First-principles data

PBEsol+D3 predicts that Ga2AlP3 in Cm has a mh* (harmonic average over directions) of 0.304 m_0.